monoclinic HfZr₄MoN₆ (Pm, No. 6) was studied in r²SCAN, where its DOS within ~0.4 eV of EF equals 0.381 states/eV per atom.